Computed values

When Na7LiB4O10 in P1, No. 1 (-2% equibiaxial strain in (001)) is calculated with HSE06@PBE, the calculated smallest direct gap is 5.527 eV.
We ran PBE+D3(BJ) on YBiTe3 in R3m (+1.6% biaxial strain in the (0001) plane, other dimensions held) and found that its mean distance to the nearest neighbour is 3.054 Å, its shortest distance from Te to its first shell of neighbours is 3.009 Å and its longest distance from Te to its first shell of neighbours is 3.342 Å.
We ran MACE-MPA-0 (machine-learned potential) on NiSiAs in F-43m (remark: doubtful: the cell is unstable against strain in DFT) and found that its bulk modulus is 125 GPa.
When gallium(II) sulfide in R3m, No. 160 (+2.4% [0001] uniaxial strain) is calculated with PBEsol+D3(BJ), the hole mass (harmonic mean over directions) is 0.387 m_e, the energy relative to the unstrained cell is 1.686 meV/atom and the uniaxial stress, positive in tension is 0.989 GPa.
We ran GGA-PBEsol on Mg2Zn5O7 in Cm, No. 8 (+2.4% equibiaxial strain in (001)) and found that its mean electron mass is 0.20 m_e.
We ran GGA-PBE on a two-dimensional crystal of BiInSeTe2 and found that its mean distance to the nearest neighbour is 2.920 Å, its height between the outermost atoms is 6.962 Å, its lattice constant a is 4.267 Å, its lattice constant b is 7.442 Å and its mean distance from the In site to its 6 nearest neighbours is 2.939 Å.
When Co2HfSi2 in I4/mmm, No. 139 is calculated with MACE-MPA-0 (machine-learned potential), the volume is 13.5 Å³/atom.
When tantalum(V) nitride in Imm2, No. 44 (+1.5% equibiaxial strain in (001)) is calculated with GLLB-SC (remark: doubtful), the mean electron mass is 2.35 m_e.
When LuScF6 in P-3m1 is calculated with GGA-PBE (remark: without LO-TO splitting), the top optical phonon is 567 cm-1.
When CaHfCo5Ni5 in Cmm2, No. 35 is calculated with LDA, the density of states within about 0.4 eV of the Fermi level is 1.261 states/eV per atom, the spin polarisation near the Fermi level is -48.83 % and the largest spin moment on one atom is 1.453 μB.
When Cr2TlO5 in Pmn21, No. 31 is calculated with PBE+U, the volume is 17.3 Å³/atom.
When TiPt3Si3Ge in Pm, No. 6 is calculated with vdW-DF-cx, the energy of formation is -0.56 eV/atom.